Simulation summary

We ran PBEsol on tetragonal SiS2(110) surface (10.0-Å-thick slab) and found that its ionisation energy is 6.8 eV.

When Fe [Fm-3m, No. 225] is calculated with MS2 (remark: doubtful), the D(E) averaged from about 0.4 eV below to about 0.4 eV above E_F is 1.510 states/eV per atom.

We ran r2SCAN+rVV10 on a nitrogen atom occupying an oxygen lattice site (next to 2 Ta) in NbTaO5 [Pm, No. 6] (1/20 substitution) and found that its total spin magnetic moment of the cell is 1 μB and its largest local magnetic moment (spin contribution) is 0.626 μB.

We ran LDA on PtHfSi2(010) surface [Pmc2_1, No. 26] (20.4-Å-thick slab) and found that its work function φ is 3.2 eV.

We ran PBE on Hf2GeSiO8 [C2/m] and found that its average electron effective mass is 0.39 m0.

When MoPt2Si3 [Pmc21] is calculated with optB88-vdW, the D(E) averaged from about 0.4 eV below to about 0.4 eV above E_F is 0.221 states/eV per atom.

When LuN [Fm-3m] is calculated with PET-MAD-S 1.6 (machine-learned potential), the Voigt–Reuss–Hill shear modulus is 151.3 GPa, the Hill-averaged Young's modulus is 348.4 GPa, the elastic stiffness c11 is 378.2 GPa, the elastic stiffness c12 is 60.63 GPa, the elastic stiffness c44 is 146.5 GPa and the Poisson's ratio (Voigt–Reuss–Hill average) is 0.151.

When the (110) surface of Pb2SSe [P4mm] (9.2 Å film) is calculated with LDA, the ionisation energy is 4.6 eV.